Calculated properties

Compound; Symmetry; Case; Theory; Remark; Formation enthalpy [eV]
monoclinic lead zirconium titanium oxide Pb3ZrTi2O9; Cm, monoclinic; Pb_Ti^0 center (5-fold site), 30-atom supercell, elemental reference states; DFT (PBE); doubtful: it includes the strain energy of another functional's geometry; 8.8